DFT results

## SiH₂ adsorbed on the α-cristobalite SiO₂ (101) surface with 2.4 OSiMe3 nm⁻² and 2.4 OH nm⁻², coverage 0.61 per nm², reacted: SiCH5 (with CH3 from the surface, on Si)
r2SCAN+rVV10 results
remark: not checked against measurements; one of several forms of this termination; other products may be lower
energy change on reactive adsorption of the gas-phase molecule (negative if exothermic): -2.73 eV

## pair of neutral N and I atoms in vacuum, lowest electronic state found, relative to the separated-atom limit
scalar-relativistic ωB97M-V results
remark: not checked against measurements
potential energy of interaction with the atoms 0.2 Å apart: 6936.2 eV
potential energy of interaction with the atoms 0.25 Å apart: 4287.6 eV
potential energy of interaction with the atoms 0.3 Å apart: 2823.3 eV
potential energy of interaction with the atoms 0.35 Å apart: 1968.3 eV
potential energy of interaction with the atoms 0.4 Å apart: 1427.0 eV
potential energy of interaction with the atoms 0.45 Å apart: 1051.1 eV

## SiH₂CH₂CHCH₂(ads) → CH₂CHCH₂(ads) + SiH₂(ads) on PtSi(011) with Si termination, axes b < a < c
optB88-vdW//rev-vdW-DF2 results
remark: not checked against measurements
ΔEr (each adsorbed species calculated separately): 0.23 eV

## GaN (wurtzite), Mg content 16.7% and Hf content 16.7% of cation sites, (0001)-oriented film at -2% biaxial strain, single Ga₃₂Mg₈Hf₈N₄₈ special quasirandom structure
r2SCAN+rVV10 results
remark: this method missed its lab check
ε∞ perpendicular to c: 5.51
ε∞ parallel to c: 5.76

## reaction Ti(CH3)(Cp)* → Ti(CH3)* + (Cp)* on N/Ti-terminated TiN(100)
RPBE//rev-vdW-DF2 results
remark: only an estimate, as no saddle converged
Ea from the adsorbed reactant: 2.66 eV

## freestanding monolayer h-BN with adsorbed CO₂, not dissociated, surface concentration 0.74E14 cm-2
r2SCAN+rVV10 results
shortest adsorbate-surface C(ads)···N(surf) contact (non-bonded): 3.10 Å
largest adsorption-induced change in C-O bond length: 0.001 Å

## o-Hf₀.₅Zr₀.₅O₂ (Pca2₁, polar), (011)-oriented film, ε = +1% (biaxial), one Hf₁₆Zr₁₆O₆₄ special quasirandom structure, monodomain, x1 along the long cell axis, x3 along P referenced to fluorite
r²SCAN results
remark: not checked against measurements
out-of-plane d33,f of a substrate-clamped film: -2.43 pm/V

## amorphous In-Ga-Zn oxide (In:Ga:Zn = 2:1:1), Zn atom (neighbours O at 1.89, 1.90, 1.95 and 1.98 Å; nearest metal Zn at 2.70 Å; 2.35 Å from the defect) at an O vacancy (charge +2; the missing O was bonded to 2 In and 1 Zn; nearest metals In at 2.2 Å, Zn at 2.4 Å, In at 2.4 Å, In at 3.1 Å and Zn at 3.2 Å)
LAK ΔSCF on r2SCAN geometries results
remark: not checked against measurements; a learned potential made the glass; without the cell's charged background, about 0.2 eV higher per unit of positive charge
Zn 2p core-level shift (CLS) from the mean Zn binding energy in the pristine film: 0.10 eV

## amorphous phase of In-Ga-Zn-O with 4:1:1 cation stoichiometry, O atom (bonded to 3 In and 1 Zn; 3.65 Å from the defect) at an O vacancy holding one H (charge -1; as H on metal; the missing O was bonded to 3 In and 1 Ga; nearest metals In at 1.6 Å, In at 1.7 Å, In at 2.5 Å, In at 3.3 Å and In at 3.4 Å)
r²SCAN results
remark: such values missed their lab check; a learned potential made the glass; it may ionize in a larger cell; metals trap two of the electrons, and in HSE06 such forms are almost never as stable as charge +1
¹⁷O quadrupole coupling C_Q (eQV_zz/h): 2.49 MHz
quadrupolar asymmetry parameter ηQ: 0.35

## gas-phase reaction CoCl2(OH2) → CoCl2 + H2O
a collision-limit estimate on ωB97M-V//PBE0-D3(BJ) results
remark: not checked against measurements
log10 of an upper bound on the high-pressure rate constant in s⁻¹ at 200 °C: 8.5
log10 of an upper bound on the high-pressure rate constant in s⁻¹ at 300 °C: 9.8
log10 of an upper bound on the high-pressure rate constant in s⁻¹ at 400 °C: 10.6

## H-covered Ge(001)-2×1, reaction PH3(g) + H* → PH2* + H2(g) (exchange with a surface group; the two bonds swap partners) at a surface Ge atom, 2.56 nm² cell
transition-state theory on r2SCAN+rVV10 results
remark: not checked against measurements
log10(rate/s⁻¹) per free site from the gas at 1 Torr, 300 °C: -13.3
log10(rate/s⁻¹) per free site from the gas at 1 Torr, 400 °C: -10.8
log10(rate/s⁻¹) per free site from the gas at 1 Torr, 500 °C: -9.0
base-10 logarithm of the rate constant (s⁻¹) at 300 °C, with the adsorbed state as the initial state: -5.5
base-10 logarithm of the rate constant (s⁻¹) at 400 °C, with the adsorbed state as the initial state: -2.9

## monoclinic (P21/c) HfO2, clamped to the polar phase's (001) plane at -3% biaxial strain, in its own lowest orientation
r2SCAN+rVV10 results
monoclinic β angle: 97.7 deg
crystal volume per cation-sublattice site: 32.90 Å3
mean of the two in-plane normal stresses (positive in tension): -15.1 GPa

## Al on Cu's site in amorphous Cu50Ta50, mean over sites
r²SCAN results
remark: not checked against measurements; a learned potential made the glass; only 2 sites gave a value; sites were chosen for an easy hop of the host's atom
energy gained on bringing a Cu vacancy from far away to a neighbouring site: 0.11 eV
activation barrier for a jump into an adjacent vacant Cu site: 0.71 eV

## gaseous tert-butylamine (tBuNH2), N atom (bonded to 2 H and C), isolated molecular species
PBEsol ΔSCF on r2SCAN+rVV10 geometries results
binding energy Eb of the nitrogen 1s level with respect to the vacuum level on a scale anchored to one measured peak: 404.58 eV
XPS chemical shift of N 1s vs. N bonded to 3 H in NH₃(g): -0.94 eV

## homogeneous gas reaction in which W(CO)₅ oxidatively adds HCl to afford WHCl(CO)₅
r2SCAN-D4//ωB97X-D3(BJ) results
remark: the same calculation in ωB97M-V missed its lab check on activation energies
enthalpy of activation at 298 K (singlet pathway, from separated reactants): -29.3 kJ mol⁻¹

## nickel silicide (NiSi) (Pnma), freestanding [010]-oriented nanowire, 1.65 nm in diameter,, 60-atom Ni₃₀Si₃₀ repeat unit
RPBE on rescaled r2SCAN geometries results
remark: partly reconstructed from the ideal cut
electronic density of states at the Fermi energy, N(EF): 0.472 states/(eV atom)

## dissociative attachment process e + SbI₂ → I + SbI⁻ in the gas phase
ωB97M-V//ωB97X-D3(BJ) results
remark: not checked against measurements
thermochemical threshold Eth(0 K): 0.23 eV

## thermal ALD of Ru on Ru(0001) from RuH2(PF3)4, then O2, then H2, doses: 10 Pa for 2 s then 100 Pa for 10 s then 100 Pa for 10 s, with 5 s purges
a mean-field microkinetic model on r2SCAN+rVV10//rev-vdW-DF2 (worse than guessing on published processes) results
remark: this model missed its lab check; unlimited, CVD-like growth from an endless supply of gas; the precursor alone deposits more if its residues can form a compound
net growth per cycle (GPC) of Ru at 300 °C: 0.31 atoms/nm²
net growth per cycle (GPC) of Ru at 400 °C: 0.46 atoms/nm²

## one Mn atom on a substrate-free 1H-WSe₂ single layer with an isolated Se vacancy in the upper atomic plane of Se
HSE06+rVV10 on r2SCAN+rVV10 geometries results
remark: not checked against measurements; assumes that the spin changes freely
activation energy for passing through the sheet from above, starting from the landing site: 4.48 eV
penetration barrier from below, relative to the landing site: 2.33 eV

## an isolated pair of neutral B and Y atoms, lowest electronic state found, head-on collision, by centre-of-mass energy
scalar-relativistic PBE0 results
remark: not checked against measurements
internuclear separation at closest approach for E = 1 eV: 1.593 Å
internuclear separation at closest approach for E = 3 eV: 1.474 Å
internuclear separation at closest approach for E = 10 eV: 1.262 Å
internuclear separation at closest approach for E = 30 eV: 1.043 Å
internuclear separation at closest approach for E = 100 eV: 0.802 Å
internuclear separation at closest approach for E = 300 eV: 0.575 Å

## β-ZrF₄(100) surface, ligand transfer F* + Si(CH3)3(NMe2) → NMe2* + SiF(CH3)3, which hands NMe2 to a top Zr atom (originally bonded to 6 F), in-plane supercell area: 1.54 nm2
RPBE//r2SCAN+rVV10 results
remark: r2SCAN+rVV10 missed its lab check on barriers; a lower path may exist
activation barrier relative to the adsorbed state: 1.18 eV
energy of the transition state relative to the isolated reactants: 1.49 eV
backward barrier from the adsorbed product state: 0.88 eV
overall energy barrier, desorption included (largest energy rise from any state to any later state): 1.49 eV

## electron-induced cleavage of a free SnH₂(AsH₃) molecule into neutral SnH₂, the AsH₃⁺ fragment ion and 2 outgoing electrons
CCSD(T)//ωB97X-D3(BJ) results
remark: not checked against measurements
thermochemical threshold Eth(0 K): 10.16 eV

## Si (Fd3̄m), Lomer dislocation, Burgers vector 1/2⟨110⟩, line along ⟨110⟩, glide plane (001), core structure: 5/7 ring, dipole array with cores 19 Å apart
r²SCAN results
remark: the same calculation in HSE06 missed its lab check; the crystal between the cell's cores is strongly sheared
HOMO position above bulk Ev, bulk bandgap 0.77 eV: 0.21 eV
LUMO energy above the bulk valence-band edge, with a bulk bandgap of 0.77 eV: 0.54 eV

## low-density amorphous structure of InGaZnO₄ at 5.24 grams per cubic centimetre, In atom (with a share of the trapped electrons; neighbours O at 2.08, 2.15 and 2.33 Å; nearest metal Zn at 2.64 Å; 1.46 Å from the defect) at an O vacancy holding one H (charge -1; as H on metal; the missing O was bonded to 1 In, 1 Ga and 1 Zn; nearest metals In at 1.5 Å, Ga at 1.7 Å, Zn at 1.9 Å, Zn at 3.4 Å and Zn at 3.4 Å)
HSE06 ΔSCF on r2SCAN geometries results
remark: not checked against measurements; a learned potential made the glass; metals trap two of the electrons, and in HSE06 such forms are almost never as stable as charge +1; without the cell's charged background, about 0.2 eV higher per unit of positive charge
In 3d core-level shift (CLS) from the mean In binding energy in the pristine film: -0.45 eV